{"compound": "B3 beryllium telluride", "system": "uniaxial [001] strain of +0.5%", "method": "PET-MAD-S 1.6 (machine-learned potential)", "E_strain [meV/atom]": 0.229, "uniaxial stress σ (positive in tension) [GPa]": 0.500}
{"compound": "zinc-blende aluminum antimonide", "system": "uniaxial [110] strain of +1%", "method": "r2SCAN meta-GGA", "E_strain [meV/atom]": 0.777, "uniaxial stress σ (positive in tension) [GPa]": 0.836}